{"formula": "amorphous In-Ga-Zn oxide (In:Ga:Zn = 2:3:1)", "case": "O atom (bonded to 2 In and 1 Zn; 2.80 Å from the defect) at interstitial H (charge -1; as H on metal; nearest metals Ga at 1.7 Å, Zn at 1.8 Å, Ga at 2.7 Å, Ga at 3.1 Å and In at 3.2 Å)", "xc": "r2SCAN meta-GGA", "remark": "such values missed their lab check; a learned potential made the glass; usually not the lowest form at this charge", "¹⁷O NMR quadrupolar coupling parameter C_Q [MHz]": 6.56, "electric-field-gradient (EFG) asymmetry η": 0.72}
{"formula": "bare NiSi(010), in the setting Pnma, whose b is the shortest axis", "case": "I atom (bonded to Hf, and to Si of the surface) of intact adsorbed HfI4, coverage 0.89 per nm²", "xc": "RPBE ΔSCF on r²SCAN+rVV10 geometries", "remark": "its lab check passed, but had no case like this; the thin slab distorts; the surface is metastable, as it has a lower form; partly dissociated, with a bond stretched by over 18%; at best metastable, as a reacted form is lower", "I 3d5/2 core-level binding energy (CLBE, Fermi-level reference, aligned to one measured peak) [eV]": 619.52}
{"formula": "HCl-covered rutile GeO2(110) (5.6 HCl/nm², initially bare)", "case": "reaction HCl(g) → HCl(surface, split or whole), cell area 1.07 nm²", "xc": "r²SCAN+rVV10", "remark": "not checked against measurements; sensitive to the slab's thickness", "mean energy of reaction for building up this coverage from zero [eV]": -1.25, "mean energy change of the reaction on going from 3.7 nm⁻² to this coverage [eV]": -0.49}
{"formula": "elemental ruthenium", "sg": "P63/mmc", "case": "interstitial-substitutional N-S pair (S on the Ru site), supercell with 96 lattice sites", "xc": "r2SCAN meta-GGA", "remark": "not checked against measurements; the interaction reaches far, so further shells and periodic images may matter; only an order of magnitude, with no vibrational entropy", "log₁₀ Keq for the pairing reaction X + Y ⇌ XY at 100 °C (dilute limit, concentrations normalized per host atom)": 13.6, "log₁₀ Keq for the pairing reaction X + Y ⇌ XY at 400 °C (dilute limit, concentrations normalized per host atom)": 7.7}
{"formula": "InGaZnO4 with an amorphous structure", "case": "reaction Zn-O + CH3OH → Zn-OCH3 + H-O of one molecule with one Zn-O bond, typical 1.95 Å Zn–O bond, attacked Zn bonded to 4 O, leaving O to 2 Zn and 2 In at angles 93°, 93°, 127° to the bond, in the product", "xc": "r²SCAN+rVV10", "remark": "a learned potential made the glass; other bonds change too; the molecule falls apart with no barrier; the attacked bond doesn't fully break", "Bader atomic charge Q of the attacked zinc centre [e]": 1.30, "q_Bader(leaving O) [e]": -1.30, "q_Bader(O of the molecule) [e]": -1.24, "net Bader charge on the transferring H [e]": 0.64}
{"formula": "(2×1)-reconstructed Si(100) surface with each dimer atom capped by a single Cl", "case": "etch step Cl2(g) → Cl (held as an anion, near the surface but with no covalent bond to it) + Cl (on the site's neighbour Si and the site's own Si), with the surface's Si-Si (the named bond) parted (the first reaction of Cl2 near the Si-Si back bond of (*Ge)(*Si)SiCl2; once the site has reacted with 1 Cl2; Ge in place of one of the site's Si neighbours), in-plane cell area of 1.18 nm²", "xc": "HSE06-D3(BJ)//r²SCAN+rVV10 with a ωB97M-V cluster correction", "remark": "r2SCAN+rVV10 missed its lab check on barriers; another bond may react more easily; includes the strain of a crowded layer", "activation energy from the adsorbed state [eV]": 1.14, "transition-state energy relative to the separated reactants [eV]": 0.94, "reverse barrier height [eV]": 0.33, "overall energy barrier (largest rise from any state to a later one) [eV]": 1.14}
{"formula": "4H-carborundum", "sg": "P63mc", "case": "silicon antisite on the carbon site paired with magnesium replacing silicon, 4H polytype, charge +1, spin 1/2, on the hexagonal site of Si and the quasi-cubic site of C, about Cs symmetry, nucleus: Si with 4 C at 1.88 to 1.89 Å, 5.0 Å from the atom with the most spin, mean of 2 alike", "xc": "HSE06 hybrid DFT", "remark": "this charge is never the stable one; the isotropic part lacks core polarization", "isotropic HFCC of ²⁹Si [MHz]": -14.7, "anisotropic HF interaction constant b for ²⁹Si (defined by A∥ = a + 2b) [MHz]": -2.44}
{"formula": "single Zr adatom at a triangular-microfacet step edge (B step) on the (111) face of Au", "xc": "transition-state theory on RPBE", "remark": "the same calculation in r2SCAN+rVV10 missed its lab check on barriers; the prefactor is assumed, and may be tenfold off; only a scale, as the barrier is under 3 kT", "terrace site-to-site jump frequency per path at 100 °C [s⁻¹]": 5.2e+11, "terrace site-to-site jump frequency per path at 250 °C [s⁻¹]": 1.6e+12, "terrace site-to-site jump frequency per path at 400 °C [s⁻¹]": 3.1e+12}
{"formula": "shorted HfN/Hf0.5Zr0.5O2/HfN ferroelectric capacitor (Pca21 film, all layers (001)-oriented)", "case": "cation-ordered monodomain film of 8 cation layers, rocksalt HfN electrodes strained to the film lattice, sharp interfaces, P relative to cubic fluorite", "xc": "TASK on r²SCAN+rVV10 geometries", "remark": "the same calculation in HSE06 missed its lab check; the film became distorted at an interface", "electron barrier height for polarization directed away from the interface [eV]": 2.20, "electron SBH at the interface on the head side of the polarization vector [eV]": 1.14, "Φp (P pointing away from the interface) [eV]": 3.13, "φBp at the interface where P points from the film into the electrode [eV]": 4.19}
{"formula": "monoclinic zirconium oxide", "sg": "P21/c", "case": "chlorine replacing oxygen paired with carbon replacing oxygen, charge 0, spin 1/2, on the O site with 4 Zr at a mean 2.21 Å and the O site with 3 Zr at a mean 2.09 Å, about C1 symmetry, nucleus: Zr with 6 O at 2.07 to 2.36 Å and 1 C at 2.21 Å, 2.21 Å from the atom with the most spin", "xc": "DD-PBE0 on HSE06 geometries", "remark": "this charge is never the stable one; the isotropic part is numerically unsure by about 3 MHz; the isotropic part lacks core polarization", "⁹¹Zr isotropic hyperfine coupling constant [MHz]": -108}
{"formula": "vacancy-compensated La-doped Pca2₁ Hf0.5Zr0.5O2, La on 12.5% of cation sites and vacancies on 3.12% of O sites", "case": "(001) thin film, in-plane biaxial strain 0%, one Hf14Zr14La4O62 quasirandom supercell, homogeneous ferroelectric switching along the Pbcm path in which O²⁻ penetrates the cation planes", "xc": "r²SCAN+rVV10", "remark": "not checked against measurements; includes an atom's hop to another site", "polarization switching barrier [meV per formula unit]": 177.9, "energy of the switched state relative to the initial state, with the dopant sites unchanged [meV per formula unit]": 57.0, "½ΔP on switching, c-axis component [μC/cm2]": 73.5}
{"formula": "wurtzite zinc monoxide", "sg": "P63mc", "case": "silicon replacing zinc paired with silver replacing zinc, charge +1, C1 symmetry, local vibrational mode: the highest of 5, mainly a stretch of O-Si", "xc": "r2SCAN meta-GGA", "remark": "its lab check passed, but had no case like this", "harm. freq. [cm^-1]": 905, "harmonic wavenumber for ²⁸Si → ³⁰Si isotopic substitution at the Si atom of the defect [cm^-1]": 892, "ω_harm (¹⁶O→¹⁸O, one O at 1.63 Å from defect Si) [cm^-1]": 878}
{"formula": "clean m-HfO2(001)", "case": "F atom (bonded to 2 Hf of the surface; F-surface Hf 2.05 to 2.19 Å) of reacted ClF3 (split into ClF (on O) and 2 × F (on Hf)), surface concentration Γ = 0.95 nm⁻²", "xc": "r²SCAN on r²SCAN+rVV10 geometries", "remark": "the surface is metastable, as it has a lower form; other products may be lower", "Q_Bader of F (ground state) [e]": -0.75, "net Bader charge of the core-ionized fluorine atom, core-hole charge included [e]": -0.01, "change in adsorbate Bader electron population from the ground state to the core-hole state (overestimates electron transfer)": 0.17}
{"formula": "hexagonal lanthanum(III) oxide", "case": "germanium replacing lanthanum paired with germanium replacing lanthanum, lowest formation energy configuration for each q", "xc": "HSE06 hybrid DFT", "remark": "the pair may not be bound; not checked against measurements", "relaxation volume at charge +2, Fermi level at the top of the valence band [Å^3]": -1.2, "relaxation volume for q = +2, EF at the CBM [Å^3]": 0.5, "dE_f/dε_∥ ((001) biaxial strain, tension positive, charge state +2, EF = E_VBM) [meV/%]": 338, "rate of change of the formation energy with uniaxial-stress tensile strain along [100], q = +2, Fermi energy at the valence band edge, lowest value over orientations [meV/%]": -120, "maximum strain derivative of the defect formation energy over orientations, uniaxial tension along [100], charge state +2, Fermi level at the VBM [meV/%]": 151}
{"formula": "CO2* decomposition into CO* and O* on iridium (211) precovered with 7.3 CO nm⁻²", "case": "A = 1.09 nm²", "xc": "harmonic transition-state theory on optB88-vdW//rev-vdW-DF2", "remark": "the same calculation in rev-vdW-DF2 missed its lab check on clean surfaces' barriers; the layer rearranges into a lower form than its reference; the layer has a lower arrangement that the search missed; the barrier may be too high, as the path starts above the reactants' lowest state; counts from the reactant's rearranged layer", "log10(k1/s⁻¹), forward step, T = 200 °C": 5.0, "log10(k1/s⁻¹), forward step, T = 300 °C": 6.5, "log10(k1/s⁻¹), forward step, T = 400 °C": 7.6}
{"formula": "anatase titanium(IV) oxide", "case": "nitrogen replacing oxygen paired with fluorine replacing oxygen, charge 0, Cs symmetry, atom: the defect's N, with 3 Ti as neighbours", "xc": "HSE06 at r²SCAN's lattice", "highest single-atom vibrational wavenumber with all other atoms frozen [cm^-1]": 755}
{"formula": "clausthalite (lead monoselenide)", "case": "barium replacing lead, using elemental reference phases for the atomic chemical potentials", "xc": "HSE06 hybrid DFT", "remark": "not checked against measurements", "formation energy for EF in the middle of the band gap [eV]": -3.15, "stable charge state q at midgap EF [e]": 0.00, "formation energy at the VBM for charge state 0 [eV]": -3.15}
{"formula": "Al3InP4", "sg": "P-43m", "case": "iron replacing aluminum, ordered phase of the alloy", "xc": "DD-RSH-CAM", "remark": "this method missed its lab check", "highest stable charge q [e]": 0.00, "lowest charge state that is stable [e]": -1}
{"formula": "amorphous In-Ga oxide (In:Ga = 1:1)", "case": "O atom (bonded to 1 In and 2 Ga; 3.10 Å from the defect) at an O vacancy holding one H (charge +1; as H on metal; the missing O was bonded to 2 In and 1 Ga; nearest metals Ga at 1.7 Å, In at 2.2 Å, In at 2.3 Å, In at 3.6 Å and In at 3.7 Å)", "xc": "r2SCAN meta-GGA", "remark": "not checked against measurements; a learned potential made the glass; without the cell's charged background, about 0.2 eV higher per unit of positive charge; with the core hole its sign may differ", "initial-state O 1s binding energy relative to the average for oxygen in the defect-free film [eV]": 0.44, "change in the atom's initial-state O 1s binding energy on introducing the defect [eV]": 0.00}
{"formula": "wurtzite gallium mononitride", "sg": "P63mc", "case": "silicon replacing gallium paired with calcium replacing gallium, lowest formation energy configuration for each q", "xc": "HSEsol", "remark": "not checked against measurements", "V_rel (q = 0) [Å^3]": 5.2, "slope of the defect formation energy versus biaxial strain in the (001) plane (tensile positive) for charge state 0 [meV/%]": -160, "minimum ∂E_form/∂ε over orientations, uniaxial tension along [100] with lateral relaxation, charge state 0 [meV/%]": -81, "highest slope of formation energy vs. tensile strain among defect orientations, uniaxial stress along [100], charge 0 [meV/%]": -40}
{"formula": "Cr_1 on Ta(100)", "xc": "r²SCAN+rVV10", "remark": "functionals disagree on its spin", "shortest adatom–Ta bond length at the saddle point of the hop with the lowest activation energy [Å]": 2.34, "zTS − z_top(clean) for the lowest-barrier hop [Å]": 1.10, "q_Bader(TS), lowest-barrier hop [e]": -0.15, "absolute Hirshfeld spin moment of the adatom at the saddle point of the easiest hop [Bohr magnetons]": 2.79}
{"formula": "F transfer to the surface (TaF5* → TaF4* + F*) on the Al-terminated Al3Ta(110) slab with a preadsorbed I layer of 2.9 atoms nm⁻²", "case": "A = 1.4 nm²", "xc": "harmonic transition-state theory on optB88-vdW//rev-vdW-DF2", "remark": "the same calculation in rev-vdW-DF2 missed its lab check on clean surfaces' barriers; an adsorbed state may be short-lived", "log10(k1/s⁻¹), forward step, T = 200 °C": 12.0, "log10(k1/s⁻¹), forward step, T = 300 °C": 12.1, "log10(k1/s⁻¹), forward step, T = 400 °C": 12.2}
{"formula": "bimolecular oxidative-addition reaction between Ni(CO)3(g) and N2H4(g) producing Ni(NH2)2(CO)3(g)", "xc": "ωB97X-V", "remark": "a species has a lower, rearranged form; a species is a high-lying triplet, not what would really form", "r(N···N) in the product, broken bond [Å]": 2.93, "Mayer BO of the ruptured N-N bond at the product geometry": 0.00, "product-state d(Ni–N) for the shorter new bond [Å]": 1.84, "Ni-N Mayer bond order of the shorter new bond in the product": 0.99, "length of the longer newly formed Ni–N bond in the product [Å]": 2.02, "Mayer BO of the longer new Ni-N bond in the product": 0.78}
{"formula": "PH3 adsorbate on a bare β-Si3N4(10-10) slab", "case": "molecular adsorption, coverage 0.76 nm⁻²", "xc": "r²SCAN+rVV10", "q_ads (Bader, net) [e]": 0.10, "adsorbate-induced shift of the vacuum level [eV]": -1.36}